DFT results

NaVO2 (C2/m), +0.5% biaxial strain in the (001) plane
functional: SevenNet-0 (machine-learned potential)
elastic strain energy: 0.400 meV/atom
average of the two in-plane principal stresses (tension taken as positive): 1.137 GPa